Relaxed structures from a DFT study of an O vacancy near the interface of nitrided SiO2 on the polar faces of 4H-SiC

They can include metastable forms and reference structures, such as a clean host or a free molecule. Learned potentials proposed many of the starting structures, and made any amorphous part.

A periodic cell (C166H6N26O123Si244, charge +1, net moment 1 μB), relaxed in HSE06:
565
Lattice="10.6704 11.089 0 -11.524 11.089 0 -0.4669 -0.38 26.8402" pbc="T T T"
C -3.523 11.794 0.564
C 7.563 11.796 0.573
C 3.298 7.293 0.702
C 0.21 7.947 0.698
C -9.484 13.153 0.734
C 1.613 13.153 0.741
C -5.178 17.607 0.747
C 2.868 18.376 0.693
C -0.217 19.028 0.668
C -0.959 2.941 0.824
C -4.755 6.516 0.767
C -1.382 14.031 0.829
C 1.222 5.062 0.887
N -2.716 8.788 0.915
N 8.376 8.788 0.909
N -5.683 9.567 0.895
N 5.41 9.57 0.897
N -0.545 10.972 0.93
N 10.549 10.971 0.919
C 0.797 16.146 0.893
N -1.843 5.824 1.032
N -8.64 10.25 0.961
N 2.456 10.252 0.972
N -6.508 12.468 0.95
N 4.584 12.468 0.962
N -4.419 14.698 0.996
N 6.674 14.698 1.003
N -7.322 15.375 0.996
N 3.774 15.373 1.007
N -2.272 16.911 1.03
Si -6.066 7.853 1.299
Si 5.034 7.856 1.3
Si 1.998 8.552 1.347
Si -1.044 9.29 1.321
Si -3.985 10.009 1.277
Si 7.107 10.01 1.277
Si -1.784 12.226 1.335
Si 9.308 12.225 1.329
Si 1.571 19.636 1.333
Si -1.473 20.374 1.303
Si 0.773 3.335 1.446
Si 2.953 5.52 1.442
Si -3.045 7.077 1.422
Si -6.951 10.759 1.383
Si 4.143 10.761 1.393
Si -9.94 11.414 1.375
Si 1.158 11.416 1.387
Si -4.832 12.993 1.371
Si 6.258 12.995 1.383
Si -7.755 13.68 1.383
Si 3.339 13.68 1.397
Si -5.673 15.87 1.447
Si 2.526 16.606 1.449
Si -3.473 18.165 1.417
Si -2.315 4.137 1.455
Si -0.155 6.251 1.486
Si 0.348 14.422 1.456
Si -2.74 15.226 1.456
Si 5.421 15.867 1.463
Si -0.583 17.337 1.476
C -6.102 7.773 3.214
C 4.998 7.775 3.214
C 1.995 8.499 3.245
C -0.967 9.242 3.233
C -3.962 10.033 3.204
C 7.132 10.032 3.204
C -1.834 12.226 3.239
C 9.26 12.225 3.231
C 1.568 19.584 3.234
C -1.394 20.326 3.219
C 0.75 3.336 3.31
C -2.263 4.089 3.321
C 2.887 5.568 3.31
C -0.117 6.29 3.336
C -3.116 7.058 3.295
C -6.951 10.735 3.266
C 4.144 10.736 3.277
C -9.942 11.47 3.262
C 1.156 11.472 3.277
C -4.806 12.948 3.261
C 6.285 12.949 3.27
C -7.806 13.684 3.275
C 3.289 13.683 3.291
C 0.325 14.424 3.322
C -2.686 15.178 3.323
C -5.661 15.922 3.315
C 5.431 15.919 3.329
C 2.459 16.654 3.317
C -0.542 17.378 3.332
C -3.542 18.147 3.294
Si 0.303 1.607 3.894
Si 2.457 3.833 3.922
Si -0.547 4.563 3.935
Si -3.538 5.331 3.938
Si 4.588 6.066 3.915
Si 1.593 6.79 3.919
Si -1.406 7.541 3.918
Si -4.396 8.301 3.87
Si 6.703 8.3 3.871
Si -7.385 9.007 3.869
Si 3.712 9.008 3.877
Si 0.726 9.743 3.892
Si -2.254 10.492 3.865
Si 8.842 10.487 3.853
Si -5.243 11.233 3.89
Si 5.852 11.232 3.896
Si -8.233 11.961 3.899
Si 2.862 11.962 3.917
Si -0.122 12.697 3.911
Si -3.11 13.445 3.908
Si 7.982 13.444 3.906
Si -6.092 14.182 3.906
Si 5 14.181 3.924
Si 2.03 14.921 3.94
Si -0.971 15.652 3.942
Si -3.961 16.419 3.936
Si 4.157 17.154 3.925
Si 1.167 17.877 3.92
Si -1.829 18.627 3.915
Si 0.299 20.828 3.875
C 0.299 1.61 5.784
C 2.447 3.838 5.803
C -0.549 4.572 5.813
C -3.541 5.328 5.817
C 4.583 6.066 5.802
C 1.587 6.795 5.807
C -1.41 7.542 5.804
C -4.402 8.286 5.777
C 6.698 8.284 5.78
C -7.385 9.007 5.776
C 3.712 9.007 5.785
C 0.729 9.744 5.792
C -2.258 10.489 5.773
C 8.838 10.481 5.76
C -5.245 11.232 5.789
C 5.849 11.23 5.796
C -8.233 11.966 5.79
C 2.863 11.966 5.811
C -0.124 12.702 5.806
C -3.107 13.444 5.802
C 7.982 13.442 5.798
C -6.09 14.186 5.794
C 5 14.184 5.815
C 2.019 14.925 5.826
C -0.97 15.66 5.825
C -3.961 16.413 5.82
C 4.149 17.153 5.814
C 1.163 17.881 5.813
C -1.83 18.625 5.806
C 0.302 20.827 5.773
Si 0.735 3.338 6.409
Si -2.265 4.087 6.412
Si 2.876 5.566 6.413
Si -0.129 6.308 6.413
Si -3.119 7.053 6.423
Si -6.102 7.787 6.418
Si 4.996 7.787 6.417
Si 2.008 8.516 6.426
Si -0.979 9.262 6.418
Si -3.967 10.002 6.407
Si 7.13 10.002 6.406
Si -6.954 10.733 6.407
Si 4.142 10.733 6.422
Si -9.942 11.463 6.391
Si 1.157 11.468 6.423
Si -1.831 12.208 6.417
Si 9.262 12.201 6.394
Si -4.815 12.955 6.418
Si 6.277 12.951 6.429
Si -7.796 13.692 6.406
Si 3.295 13.69 6.438
Si 0.31 14.426 6.437
Si -2.683 15.172 6.425
Si -5.669 15.913 6.422
Si 5.424 15.916 6.433
Si 2.444 16.653 6.438
Si -0.547 17.392 6.427
Si -3.54 18.14 6.42
Si 1.584 19.607 6.418
Si -1.403 20.35 6.407
C -1.413 1.108 8.274
C 0.733 3.34 8.292
C -2.273 4.092 8.285
C -5.252 4.824 8.321
C 2.875 5.566 8.291
C -0.136 6.312 8.29
C -3.118 7.048 8.316
C -6.104 7.781 8.308
C 4.991 7.782 8.31
C -9.088 8.519 8.314
C 2.004 8.514 8.323
C -0.979 9.264 8.311
C -3.971 9.998 8.299
C 7.126 9.999 8.303
C -6.955 10.735 8.303
C 4.139 10.733 8.322
C -9.942 11.46 8.27
C 1.159 11.468 8.313
C -1.832 12.209 8.306
C -4.816 12.962 8.307
C 6.272 12.954 8.323
C -7.793 13.696 8.284
C 3.291 13.694 8.325
C 0.307 14.428 8.327
C -2.685 15.178 8.307
C -5.674 15.91 8.313
C 2.44 16.649 8.327
C -0.549 17.394 8.315
C -3.539 18.135 8.317
C -1.402 20.355 8.301
Si -1.008 2.841 8.863
Si -3.968 3.597 8.941
Si 1.16 5.098 8.884
Si -1.832 5.808 8.933
Si 6.269 6.548 8.928
Si -4.827 6.55 8.946
Si -7.807 7.286 8.949
Si 3.285 7.281 8.946
Si 0.289 8.024 8.95
Si -2.687 8.775 8.937
Si 8.414 8.78 8.923
Si -5.678 9.499 8.936
Si 5.419 9.5 8.94
Si -8.666 10.247 8.936
Si -11.64 10.993 8.921
Si -0.545 10.984 8.943
Si -3.544 11.721 8.927
Si 7.556 11.723 8.933
Si -6.525 12.465 8.926
Si -9.491 13.171 8.878
Si 1.591 13.187 8.948
Si -1.415 13.939 8.925
Si -4.384 14.688 8.942
Si -7.384 15.417 8.934
Si 0.731 16.165 8.947
Si -2.249 16.896 8.939
Si -0.127 19.119 8.941
Si 2.43 10.236 8.955
Si 4.56 12.463 8.958
Si 3.719 15.416 8.962
C -1.019 2.837 10.713
C 1.159 5.109 10.745
C -9.483 13.159 10.741
C -3.961 3.599 10.836
C -1.83 5.802 10.835
C -4.825 6.548 10.844
C -7.815 7.281 10.847
C -2.687 8.781 10.83
C 8.414 8.788 10.817
C -5.689 9.488 10.834
C 5.411 9.489 10.848
C -8.67 10.251 10.84
C -11.636 11.007 10.824
C -0.542 10.988 10.842
C -3.554 11.723 10.814
C 7.555 11.728 10.838
C -6.528 12.473 10.818
C 1.589 13.179 10.84
C -1.423 13.939 10.806
C -4.374 14.701 10.845
C -7.387 15.419 10.838
C 0.728 16.165 10.842
C -2.241 16.9 10.847
C -5.256 17.636 10.824
C -0.136 19.127 10.842
C 3.274 7.267 10.856
C 0.276 8.016 10.859
C 2.425 10.221 10.858
C 4.547 12.467 10.863
C 3.725 15.418 10.865
Si 0.726 3.335 11.136
Si -1.391 1.15 11.435
Si -2.235 4.066 11.439
Si -3.11 7.051 11.435
Si -3.987 10 11.44
Si 7.12 10.007 11.432
Si -6.954 10.746 11.431
Si -1.842 12.215 11.422
Si -4.824 12.972 11.433
Si 6.264 12.97 11.447
Si -7.825 13.693 11.445
Si 0.292 14.413 11.385
Si -3.536 18.141 11.379
Si -1.401 20.388 11.441
Si -5.229 4.825 11.485
Si 2.834 5.536 11.476
Si -0.127 6.276 11.487
Si -6.113 7.759 11.489
Si 4.974 7.752 11.458
Si -9.095 8.523 11.452
Si 1.98 8.491 11.478
Si -0.985 9.276 11.473
Si 4.129 10.732 11.463
Si -9.938 11.488 11.492
Si 1.161 11.462 11.501
Si 3.262 13.715 11.515
Si -2.655 15.178 11.488
Si -5.678 15.909 11.452
Si 2.438 16.642 11.477
Si -0.537 17.404 11.493
C 0.724 3.323 12.86
C 0.267 14.391 13.206
C -3.537 18.146 13.247
C -1.38 1.173 13.339
C -3.101 7.062 13.299
C -9.094 8.538 13.324
C -4.008 10.003 13.323
C -6.951 10.75 13.307
C -1.865 12.217 13.289
C -4.834 12.995 13.303
C 6.251 12.972 13.315
C -1.419 20.423 13.336
C -2.197 4.049 13.358
C -5.184 4.832 13.399
C 2.807 5.495 13.411
C -0.136 6.248 13.442
C -6.129 7.737 13.421
C 4.955 7.717 13.414
C 1.971 8.461 13.363
C -0.991 9.304 13.383
C 7.105 10.008 13.355
C 4.122 10.72 13.354
C 1.175 11.444 13.447
C -7.848 13.704 13.352
C 3.232 13.751 13.449
C -5.662 15.916 13.355
C 2.437 16.635 13.366
C -0.525 17.438 13.438
C -9.946 11.496 13.497
C -2.62 15.197 13.461
Si 6.682 8.259 13.775
Si 0.353 1.839 13.889
Si -2.697 2.361 13.931
Si 2.2 3.73 13.87
Si -0.378 4.379 13.893
Si -3.429 5.336 13.925
Si -7.388 9.042 13.9
Si 3.665 8.991 13.928
Si -2.327 10.526 13.931
Si -5.269 11.266 13.92
Si 5.808 11.259 13.947
Si -0.156 12.705 13.902
Si -3.116 13.455 13.94
Si -3.943 16.428 13.892
Si -1.854 18.709 13.886
Si 4.518 5.938 14.042
Si -1.425 7.579 13.96
Si -4.401 8.267 13.964
Si -10.394 9.716 14.045
Si 8.815 10.56 13.959
Si -8.2 11.982 13.98
Si 2.883 11.991 14.012
Si -6.121 14.212 13.976
Si 4.996 14.221 14.014
Si 1.802 14.997 14.036
Si -0.799 15.658 14.049
Si 1.239 17.9 14.018
Si -6.527 5.974 14.057
Si 1.557 6.72 14.082
Si 0.723 9.706 14.057
C 0.733 3.298 15.174
H 6.72 8.075 15.417
H -4.38 8.271 15.444
O -3.131 5.466 15.534
O -7.584 9.147 15.524
O -3.906 16.756 15.52
O -2.725 2.19 15.57
O 3.504 8.908 15.551
O -2.575 10.719 15.562
O 8.537 10.741 15.591
O 3.19 12.04 15.633
O -7.904 12.069 15.6
O -3.129 13.264 15.573
C 0.431 15.471 15.615
N -2.244 19.027 15.556
O 4.514 5.657 15.681
N -1.587 7.787 15.674
N -5.24 11.506 15.66
N 5.858 11.48 15.685
N -6.169 14.191 15.741
O 4.158 16.717 15.688
N 1.573 17.942 15.745
N 0.764 9.405 15.799
N 4.966 14.161 15.771
N 0.257 20.319 15.76
N 1.641 6.775 15.859
H 0.203 14.508 16.086
Si -3.616 18.241 16.057
Si -8.883 8.485 16.215
Si -3.621 11.825 16.178
Si 7.476 11.846 16.192
H 0.723 3.271 16.261
Si 2.146 8.411 16.296
Si -6.489 12.545 16.269
Si 4.61 12.529 16.296
Si -2.099 6.327 16.434
Si -0.978 19.46 16.647
O -0.732 5.443 16.688
Si -0.595 8.784 16.692
Si -6.585 15.555 16.732
Si 4.617 15.552 16.746
Si 0.648 16.918 16.828
O -0.598 17.948 17.111
Si 0.614 6.248 17.177
O -3.906 18.381 17.592
O -4.94 5.141 17.712
O 0.038 7.679 17.708
O -5.52 16.267 17.747
O -2.858 6.757 17.763
O 2.615 8.386 17.826
O -8.624 8.52 17.771
O -1.229 9.75 17.813
O -3.654 11.919 17.754
O 7.45 11.915 17.77
O -7.686 14.956 17.806
O -6.671 12.572 17.879
O 4.432 12.559 17.904
O 3.523 14.996 17.851
O -1.365 20.176 18.035
Si -4.2 6.315 18.534
O 0.943 16.623 18.465
O 1.152 5.652 18.608
Si -4.895 17.508 18.56
O -5.131 7.626 18.699
Si -7.629 13.601 18.717
Si 3.533 13.634 18.746
O 0.231 0.386 18.772
O -9.114 12.975 18.873
O 2.02 13.087 18.9
O 5.534 7.523 18.975
O -0.336 11.883 18.953
O 1.81 10.424 19.147
Si -1.144 10.494 19.242
Si 7.219 11.29 19.233
Si -3.986 11.385 19.233
Si -1.46 21.242 19.237
Si -8.676 8.811 19.337
Si 2.329 8.904 19.32
O -5.193 10.296 19.254
O 5.957 10.26 19.28
O -9.024 10.372 19.519
O 8.523 10.408 19.521
Si -9.887 11.743 19.546
Si 1.186 11.873 19.525
Si -5.611 8.787 19.721
O -2.65 10.655 19.717
O -3.959 16.971 19.731
O -3.651 5.767 19.941
O -7.2 8.625 19.94
Si 5.32 8.871 19.857
O -1.296 17.096 19.95
Si 0.333 17.312 19.855
O 0.899 18.849 19.905
Si 0.658 6.365 20.024
O -0.967 6.156 20.117
O 1.334 7.858 20.063
O 3.738 9.014 20.095
O -4.165 12.719 20.116
O 7.165 12.595 20.174
O -7.039 13.78 20.201
O 4.144 13.761 20.227
O -0.432 9.873 20.598
Si -2.677 16.537 20.615
Si -2.288 5.432 20.745
O -2.681 14.91 20.731
O -0.842 20.815 20.694
O -2.152 3.802 20.788
O -4.918 8.49 21.135
O 1.067 11.939 21.149
O -10.252 11.974 21.119
Si -3.126 2.608 21.304
O 6.027 8.54 21.252
Si -3.682 13.75 21.273
O 0.833 16.726 21.3
O 1.196 5.681 21.395
Si 4.72 13.617 21.727
Si -6.466 13.654 21.706
Si 0.208 10.73 21.842
O 6.147 14.379 21.772
O -5.058 14.457 21.776
Si -10.914 10.683 21.877
O 7.652 10.414 22.125
O -2.936 17.154 22.083
O -2.516 5.984 22.236
O -3.427 10.386 22.169
O -6.103 12.141 22.174
O 5.055 12.095 22.19
O -2.419 1.83 22.538
Si -4.454 9.195 22.494
O -2.967 12.931 22.476
Si 6.638 9.233 22.553
O -7.574 14.179 22.736
O 1.225 9.941 22.827
O -9.79 9.978 22.799
O -0.983 11.282 22.758
O 3.642 14.155 22.781
O -0.566 0.032 22.867
Si 0.915 16.833 22.914
Si 1.3 5.79 23.001
Si 8.542 11.406 23.036
Si -2.554 11.45 22.998
O 7.45 8.124 23.339
O -5.703 9.819 23.298
O -3.726 8.091 23.367
O 1.467 15.417 23.429
Si -3.734 17.651 23.388
O 1.94 17.976 23.42
O 1.846 4.382 23.54
Si -3.352 6.541 23.48
O 2.352 6.923 23.451
O 5.462 9.847 23.463
Si -6.205 11.321 23.568
Si 4.885 11.338 23.615
O -5.088 16.796 23.639
O -4.692 5.66 23.691
O -0.465 17.147 23.696
O -0.083 6.126 23.755
O -7.752 11.283 23.943
O 3.314 11.279 23.877
Si 3.194 3.666 24.03
Si 2.789 14.727 24.016
Si -9.038 10.361 24.185
Si 2.037 10.355 24.174
O -2.887 11.127 24.566
O 8.119 11.083 24.577
O 4.241 4.675 24.738
O -6.508 7.303 24.673
O 4.605 7.309 24.654
O -2.823 17.569 24.697
Si -5.803 5.85 24.837
Si 5.332 5.865 24.802
O -2.451 6.519 24.802
Si -8.107 7.495 24.775
Si 3.012 7.518 24.79
O -5.354 11.984 24.794
O 5.683 12.054 24.849
O 3.765 15.765 24.776
O -8.558 9.02 24.918
O 2.567 9.045 24.93
Si -0.962 6.05 25.11
O -8.868 13.643 25.077
O 2.221 13.632 25.063
Si -1.343 17.117 25.058
O -0.035 2.164 25.236
O -9.987 11.231 25.151
O 1.109 11.225 25.159
O -0.463 13.245 25.242
O -2.798 2.362 25.372
O -3.225 13.467 25.374
O -1.098 4.472 25.49
Si -3.897 11.969 25.528
Si 7.16 11.977 25.547
O -1.497 15.557 25.492
Si 1.445 1.664 25.698
Si 1.017 12.747 25.703
Si -1.342 2.914 25.847
Si -1.763 14.004 25.852
O 2.574 6.71 26.136
O -0.296 7.144 26.145
O 2.126 17.783 26.129
O -0.721 18.224 26.11
O -4.995 5.866 26.228
O -5.399 16.972 26.205
H 0.794 4.687 26.638
H 0.373 15.765 26.645
